Within DFT (PBE), BaBiCs (space group No. 216) is found to have a mass per unit volume of 4.74 g/cm³ and a cohesive energy (E_coh) of 2.30 eV atom⁻¹.
TlYSe2 (space group R-3m) (gap: HSE06, wavelength: 589, thickness: 500) was studied in r2SCAN+rVV10 with independent particles and HSE06's gap, where its ion-clamped dielectric constant within the independent-particle approximation (IPA) equals 7.45.
Within hybrid DFT (HSE06), Sr2HfZrO6 (space group I4/m) is found to have a volume per atom of 13.8 A^3/atom.
Within hybrid DFT (HSE06), H4P4Ru (space group No. 23) is found to have a theoretical band gap of 2.62 eV.
CaH5IrMg (space group No. 129) was studied in DFT (r2SCAN), where its mass per unit volume equals 5.25 g/cm³, its E_compound − E_competing phases equals 13 meV/atom and its cohesive energy (E_coh) equals 3.39 eV atom⁻¹.
Within DFT (r2SCAN), AgNaO2 (space group No. 12) is found to have a first-stage gravimetric O2 release capacity of 9.8 %.
Within hybrid DFT (HSE06), K2LiS4V (space group No. 70) is found to have a theoretical band gap of 2.55 eV.
AuF5Fe (space group No. 2) was studied in r2SCAN+U, where its mass per unit volume equals 5.79 g/cm³ and its E_compound − E_competing phases equals 47 meV/atom.
Within PBEsol+DMFT at 600 K, paramagnetic, CoMg5O6 (space group No. 12) (double counting: following, kelvin: 600) is found to have a paramagnetic DMFT band gap of 4.8 eV, a largest long-lived local moment along one axis in paramagnetic DMFT of 2.9 Bohr magnetons and a largest instantaneous local magnetic moment along one axis from DMFT of 2.91 Bohr magnetons.
KMnO2 (space group No. 26) was studied in r2SCAN+U, where its mass per unit volume equals 3.78 g/cm³.
CoFeGeTi (space group No. 216) was studied in DFT (r2SCAN), where its volume per atom equals 12.2 A^3/atom.
Within r2SCAN+U+rVV10, HMnO4Sr2 (space group No. 4) is found to have a mass per unit volume of 4.98 g/cm³ and an E_compound − E_competing phases of 19 meV/atom.